{"formula": "Ag2HgSiTe4", "sg": "I-42m", "xc": "r2SCAN+rVV10", "remark": "without LO-TO splitting", "top zone-centre optical mode [cm⁻¹]": 350}
{"formula": "Rb2GeS3", "sg": "C2/m", "xc": "r2SCAN+rVV10", "remark": "without LO-TO splitting", "top zone-centre optical mode [cm⁻¹]": 438}
{"formula": "alpha'-Sr2SiO4", "sg": "Pnma", "xc": "r2SCAN", "remark": "has imaginary modes; without LO-TO splitting", "top zone-centre optical mode [cm⁻¹]": 978}
{"formula": "KAs4O6N3", "sg": "P6/mmm", "xc": "r2SCAN", "remark": "without LO-TO splitting", "top zone-centre optical mode [cm⁻¹]": 2118}
{"formula": "Ga3CsS5", "sg": "P2_1/c", "xc": "r2SCAN+rVV10", "remark": "without LO-TO splitting", "top zone-centre optical mode [cm⁻¹]": 428}
{"formula": "WAl2Sr3O9", "sg": "P-3m1", "xc": "r2SCAN", "remark": "without LO-TO splitting", "top zone-centre optical mode [cm⁻¹]": 857}
{"formula": "Ag2BaGeSeS3", "sg": "Cm", "xc": "r2SCAN+rVV10", "remark": "has imaginary modes; without LO-TO splitting", "top zone-centre optical mode [cm⁻¹]": 391}
{"formula": "CuYBaTeS2", "sg": "Cmcm", "xc": "r2SCAN+rVV10", "remark": "has imaginary modes; without LO-TO splitting", "top zone-centre optical mode [cm⁻¹]": 277}
{"formula": "Pb6LaO7Cl", "sg": "C2/m", "xc": "r2SCAN+rVV10", "remark": "without LO-TO splitting", "top zone-centre optical mode [cm⁻¹]": 555}
{"formula": "Bi2Pt3S2", "sg": "I2_13", "xc": "r2SCAN", "remark": "without LO-TO splitting", "top zone-centre optical mode [cm⁻¹]": 352}
{"formula": "MnCsBr3", "sg": "P6_3/mmc", "xc": "r2SCAN+U+rVV10", "remark": "without LO-TO splitting", "top zone-centre optical mode [cm⁻¹]": 224}
{"formula": "Cr2CuAgO4", "sg": "P-6m2", "xc": "r2SCAN+U", "remark": "without LO-TO splitting", "top zone-centre optical mode [cm⁻¹]": 727}
{"formula": "Bi2Sr2Ba2O", "sg": "I4/mmm", "xc": "r2SCAN+rVV10", "remark": "without LO-TO splitting", "top zone-centre optical mode [cm⁻¹]": 247}
{"formula": "SnGaZnSb3", "sg": "Imm2", "xc": "r2SCAN+rVV10", "remark": "without LO-TO splitting", "top zone-centre optical mode [cm⁻¹]": 216}
{"formula": "VPdSrO5", "sg": "P-1", "xc": "r2SCAN", "remark": "without LO-TO splitting", "top zone-centre optical mode [cm⁻¹]": 904}
{"formula": "α-Gd2Si2O7", "xc": "r2SCAN", "remark": "without LO-TO splitting", "top zone-centre optical mode [cm⁻¹]": 1026}
{"formula": "CuAl2-type Ta2Ni", "sg": "I4/mcm", "xc": "r2SCAN", "remark": "without LO-TO splitting", "top zone-centre optical mode [cm⁻¹]": 345}
{"formula": "Cu3K4Br10", "sg": "I4/mmm", "xc": "r2SCAN+rVV10", "remark": "has imaginary modes; without LO-TO splitting", "top zone-centre optical mode [cm⁻¹]": 188}
{"formula": "Cr3BO6", "sg": "Pnma", "xc": "r2SCAN+U", "remark": "without LO-TO splitting", "top zone-centre optical mode [cm⁻¹]": 1016}
{"formula": "Mo2ZrO8", "sg": "C2/c", "xc": "r2SCAN", "remark": "without LO-TO splitting", "top zone-centre optical mode [cm⁻¹]": 1026}
{"formula": "ordered In0.5Al0.5N", "sg": "Pna2_1", "xc": "r2SCAN", "remark": "without LO-TO splitting", "top zone-centre optical mode [cm⁻¹]": 736}
{"formula": "NiCaP4O12", "sg": "C2/c", "xc": "r2SCAN+U", "remark": "without LO-TO splitting", "top zone-centre optical mode [cm⁻¹]": 1332}
{"formula": "SnSeS", "sg": "C2/m", "xc": "r2SCAN+rVV10", "remark": "without LO-TO splitting", "top zone-centre optical mode [cm⁻¹]": 314}
{"formula": "dolomite-type BaTiB2O6", "sg": "R-3", "xc": "r2SCAN", "remark": "without LO-TO splitting", "top zone-centre optical mode [cm⁻¹]": 1233}
{"formula": "ordered Mg0.75Zn0.25O", "sg": "P4/mmm", "xc": "r2SCAN", "remark": "without LO-TO splitting", "top zone-centre optical mode [cm⁻¹]": 623}
{"formula": "CdKCl3", "sg": "Pnma", "xc": "r2SCAN+rVV10", "remark": "without LO-TO splitting", "top zone-centre optical mode [cm⁻¹]": 262}
{"formula": "ilmenite-type MnNaCl3", "xc": "r2SCAN+U", "remark": "without LO-TO splitting", "top zone-centre optical mode [cm⁻¹]": 242}
{"formula": "Mg3Ag2F8", "sg": "C2/m", "xc": "r2SCAN", "remark": "without LO-TO splitting", "top zone-centre optical mode [cm⁻¹]": 492}
{"formula": "NbP2Se6", "sg": "P1", "xc": "r2SCAN+rVV10", "remark": "without LO-TO splitting", "top zone-centre optical mode [cm⁻¹]": 499}
{"formula": "C2H10N2Nd2O16S4", "sg": "P-1", "xc": "r2SCAN+rVV10", "remark": "without LO-TO splitting", "top zone-centre optical mode [cm⁻¹]": 3352}
{"formula": "CaCu3Pt4O12", "sg": "Im-3", "xc": "r2SCAN", "remark": "has imaginary modes; without LO-TO splitting", "top zone-centre optical mode [cm⁻¹]": 655}
{"formula": "MnGa2TeSe3", "sg": "P1", "xc": "r2SCAN+rVV10", "remark": "without LO-TO splitting", "top zone-centre optical mode [cm⁻¹]": 243}